Task: estimate the B3LYP-D4/C-PCM result for the fifth intermediate in the aqueous cleavage of the B-N bond of B(NH2)2-NHB(NH2)2 (a cluster model of boron nitride) by acid hydrolysis with H3O⁺ (3 further explicit waters, etchant at 1 mol/L, associative path; at this point: adduct).
Answer: B-N distance (bond to the leaving group) 1.622 Å, B-O distance (new bond) 1.427 Å and angle between the new bond and the bond to the leaving group 111 degrees